Calculated properties

Calculations on As3 Cl7 (P-1) with derived from the Bethe-Salpeter equation (on r2SCAN's bands) and from G0W0 with the Bethe-Salpeter equation (from r2SCAN) yield a ratio of the singlet–triplet gap ΔE_ST to the singlet exciton energy E_S of 57 %.